Computed values

[HSE06 on r2SCAN geometries] amorphous In-Zn oxide (In:Zn = 1:5), In atom (with a share of the trapped electrons; neighbours O at 2.03, 2.26, 2.27 and 2.37 Å; nearest metal Zn at 2.72 Å; 5.41 Å from the defect) at interstitial H (charge -1; as a hydroxyl; nearest metals Zn at 2.4 Å, Zn at 2.4 Å, Zn at 2.6 Å, Zn at 2.8 Å and In at 2.9 Å) (remark: such values missed their lab check, which had only other elements; a learned potential made the glass; it may ionize in a larger cell; metals trap two of the electrons, and in HSE06 such forms are almost never as stable as charge +1): quadrupole coupling C_Q of ¹¹⁵In = -377 MHz, field-gradient asymmetry η = 0.32